## AuInO5Zn3 (P3m1)
DFT-r2SCAN results
first-stage gravimetric zinc release capacity: 11.1 %

## Fe2Li2NiO5 (C2/m)
r²SCAN+U results
net magnetic moment μ: 1.00 μB/atom

## Cu2GaGe (P-3m1)
DFT-r2SCAN results
heat of formation: -0.03 eV atom⁻¹

## O8P2V3 (Cmce)
r²SCAN+U results
site magnetic moment (max.): 2.19 Bohr magnetons
μ0M: 0.00 T
energy gain of the FM state over the most stable alternative spin configuration: -233 meV per magnetic atom

## Ge2TaV (P21/m)
DFT-r2SCAN results
volume per atom: 16.8 A^3/atom

## Ag2BiIO6 (P-1)
DFT-HSE06 results
theoretical minimum vertical gap between the valence and conduction bands: 2.42 eV

## C2HfMn2 (R-3m)
DFT-r2SCAN results
site magnetic moment (max.): 2.30 Bohr magnetons
μ0M: 0.96 T
absolute spin polarisation at the Fermi level: 5 %
energy gain of the FM state over the most stable alternative spin configuration: 15 meV per magnetic atom

## Mn3Nb2V (R-3m)
DFT-r2SCAN results
net magnetic moment μ: 0.67 μB/atom